Simulation summary

When the Hf(Al)–Si(Al) pair in aluminium nitride (charge -1, spin 1/2, about Cs symmetry, nucleus: Al with 4 N at 1.88 to 1.90 Å, 5.5 Å from the atom with the most spin, mean of 2 alike) is calculated with HSE (remark: the isotropic part lacks core polarization), the principal ²⁷Al hyperfine value (smallest in size) is 5.99 MHz, the principal ²⁷Al hyperfine value (middle in size) is 6.30 MHz and the principal ²⁷Al hyperfine value (largest in size) is 7.44 MHz.
When the band of the torsion of NH2 bonded to Hf (2 modes per cell) at the reacting site after the step N-H* + N-Hf(NH2)3* → (N)2Hf(NH2)2* + NH3 (earlier: HfCl4 binds at N-H and loses Cl as HCl, then NH3 replaces the grafted group's Cl with NH2, releasing HCl (three times)) on β-Si3N4(0001) (NH2: 6.0 nm⁻², NH: 6.0 nm⁻²) (1.5 nm² supercell) is calculated with r2SCAN+rVV10 (remark: such values missed their lab check in r2SCAN+rVV10; the product may have lower forms; less sure, as it couples to atoms that were held), the harmonic wavenumber (intensity-weighted mean) is 415 cm-1 and the harmonic wavenumber with D in place of H is 296 cm-1.
We ran LAK on r2SCAN geometries on Zn2SnO4 (P4122) with a 3.12% Si fraction on the Zn sublattice (7.7×10²⁰ cm⁻³) (ordered array of neutral impurities, 4 nearest-neighbor O, pure host's r2SCAN lattice, local symmetry 2, spin-orbit coupling neglected) (remark: not checked against measurements; another form is close in energy, and other methods may prefer it) and found that its Fermi level above the conduction band edge (undoped host with as many electrons in jellium) is 1.366 eV.
We ran HSE06 on r2SCAN geometries on an O atom (bonded to 2 Ga and 1 Zn; 3.51 Å from the defect) at an O vacancy (charge +2; the missing O was bonded to 1 Ga and 2 Zn; nearest metals Zn at 2.4 Å, Zn at 2.5 Å, Ga at 3.0 Å, Zn at 3.1 Å and Ga at 3.3 Å) in a-InGaZnO (In:Ga:Zn = 1:1:2) (remark: such values missed their lab check; a learned potential made the glass) and found that its quadrupole coupling C_Q of ¹⁷O is 4.37 MHz.
When the gas-phase ligand exchange In(CH3)3 + Al(N(CH3)2)3 → In(N(CH3)2)(CH3)2 + Al(N(CH3)2)2(CH3) is calculated with r2SCAN-D4//ωB97X-D3(BJ) (remark: not checked against measurements), the reaction enthalpy at 298 K is 32.0 kJ/mol.
When one impact of a neutral 25 eV F atom on bare TiN(100) (incident along the normal, on a line that passes 1.08 Å from N at the top and 1.12 Å from Ti 0.2 Å below the top, slab at 0 K, depths below the host's highest atom, negative above it) is calculated with r2SCAN molecular dynamics (remark: one trajectory, not a mean), the depth of the projectile (at 29.6 fs) is 0.07 Å, the depth of the projectile (at 47.2 fs) is 0.15 Å, the depth of the projectile (at 118.1 fs) is -2.09 Å, the depth of the projectile (at 197.5 fs) is -3.44 Å, the depth of the projectile (at 291.1 fs) is -2.11 Å and the depth of the projectile (at 399.5 fs) is -2.02 Å.
When the band of the antisymmetric C-H stretch of CH3 bonded to In (4 modes per cell) at the reacting site after the step O-SiMe3* + InMe3 → O-InMe2* + SiMe4 (earlier: SiMe3(NMe2) binds at O-H and loses NMe2 as HNMe2) on α-cristobalite SiO2(101) with a single-silanol density of 4.9 nm⁻² (1.6 nm² supercell) is calculated with GGA-PBEsol (remark: another conformer than in r2SCAN+rVV10; the product may have lower forms), the mean length of the stretching bonds is 1.101 Å.
When an interstitial Au atom in organosilicate glass (SiCOH) with 25% CH2 bridges (in charge state -1, EF = (E_VBM + E_CBM)/2, averaged over the most favourable site per cell) is calculated with DD-PBE0 on r2SCAN geometries (remark: not checked against measurements; the glass is a bond-switching model), the solution energy (against a free Au atom) is 0.27 eV.
We ran DD-r2SCAN on the N(O)–N(O) pair in monoclinic hafnium(IV) oxide [P21/c] (3-fold Hf-coordinated O site (mean distance 2.08 Å) and 3-fold Hf-coordinated O site (mean distance 2.08 Å), total magnetic moment 2 μB for q = +2 and 1 μB for q = +1) (remark: the spin is unsure; such values missed their lab check) and found that its vertical emission energy if radiative (electron capture at charge +2) is 2.29 eV and its vertical photoionization energy (electron release from charge +1) is 4.91 eV.
When the F(O)–Sr(Zr) pair in monoclinic zirconium(IV) oxide [P21/c] (charge 0, spin 1/2, on the O site with 3 Zr at a mean 2.09 Å, about C1 symmetry, nucleus: Zr with 7 O at 2.03 to 2.44 Å, 2.05 Å from the atom with the most spin) is calculated with HSE (remark: this charge is never the stable one; the isotropic part is numerically unsure by about 3 MHz; the isotropic part lacks core polarization), the principal ⁹¹Zr hyperfine value (smallest in size) is 14.9 MHz, the principal ⁹¹Zr hyperfine value (middle in size) is 16.4 MHz and the principal ⁹¹Zr hyperfine value (largest in size) is 18.1 MHz.
We ran LAK on r2SCAN+rVV10 geometries on 2H-MoSe2 (P63/mmc) with Re on 4.17% of the Mo sites (6.7×10²⁰ cm⁻³) (bulk layered crystal, periodic array of neutral dopants, at the undoped r2SCAN+rVV10 lattice, no spin-orbit coupling) (remark: not checked against measurements) and found that its energy of the conduction valley at 0.25 of the way from K to H relative to the band edge (undoped host) is 0.172 eV, its change on doping in the energy of the conduction valley at 0.25 of the way from K to H relative to the band edge is -0.003 eV, its depth of the valence valley at K below the valence band edge (undoped host) is 0.315 eV and its change on doping in the depth of the valence valley at K below the valence band edge is -0.003 eV.
When an O atom (bonded to 1 In and 3 Zn at 1.93 to 2.11 Å) in amorphous In-Zn oxide (In:Zn = 1:5) (defect-free, quenched sample 6) is calculated with LAK on r2SCAN geometries (remark: such values missed their lab check; a learned potential made the glass), the quadrupole coupling C_Q of ¹⁷O is 2.21 MHz.
We ran GGA-PBEsol on polar orthorhombic (Pca21) HfO2 with Mg on 3.12% of the cation sites and W on 3.12% of the cation sites (stress-free, one quasi-random Hf30MgWO64 cell) (remark: not checked against measurements) and found that its calculated band gap (counting any defect levels) is 2.41 eV.
When an O atom (bonded to 2 In and 2 Zn; 3.01 Å from the defect) at an O vacancy with one H 3.9 Å away (charge -1; as H on metal; the missing O was bonded to 2 In and 1 Ga; the metals nearest to the vacant site are In at 1.6 Å, In at 2.0 Å, In at 2.9 Å, In at 3.5 Å and Ga at 3.5 Å) in amorphous InGaZnO4 with a low mass density of 5.24 g cm⁻³ is calculated with r²SCAN (remark: not checked against measurements; a learned potential made the glass; metals trap two of the electrons, and in HSE06 such forms are almost never as stable as charge +1; without the cell's charged background, about 0.2 eV higher per unit of positive charge; with the core hole its sign may differ), the initial-state O 1s binding-energy shift (relative to its element's mean in the defect-free film) is 0.38 eV and the initial-state O 1s binding-energy shift (relative to the same atom without the defect) is -0.08 eV.
We ran r2SCAN+rVV10 on Cl-adsorbed monolayer MoS2 at a coverage of 8.6 Cl nm⁻² (surface unit cell of 1.40 nm²) (remark: a rebuilt layer, which a real surface needn't reach; from a provisional projection; its electronic state is in doubt) and found that its mean ICOHP of the intact back bonds to S before the modification (lifted surface Mo bonded to 4 Cl of the added atoms) is -3.46 eV and its mean ICOHP of the intact back bonds to S after the modification (lifted surface Mo bonded to 4 Cl of the added atoms) is -3.90 eV.
We ran optB88-vdW//rev-vdW-DF2 on CF3CO adsorbed on Ir(111) precovered with 2.9 I per nm² (1.03 nm² cell) (remark: the same calculation in rev-vdW-DF2 missed its lab check on clean surfaces) and found that its formation energy (against H2O(g), CH4(g), HF(g) and H2(g)) is 3.41 eV and its change in adsorption energy from the clean surface (positive if weaker) is -0.08 eV.